Calculated properties

monoclinic CdZn2O3 [#9] was studied in r2SCAN+rVV10, where its bulk elastic modulus equals 137 GPa. Within DFT-PBEsol, antiperovskite Ti3TlN (wavelength: 633, thickness: 10) is found to have a minimum plasma frequency over polarization directions of 1.28 eV, a median-to-maximum ratio of the plasma frequencies along the three principal axes of 1, a power reflection coefficient at 633 nm of 49 %, a LSPR quality factor −ε′/ε″ (λ = 633 nm) of 0.00, a CIELAB L* of 80 and an a* value of -5.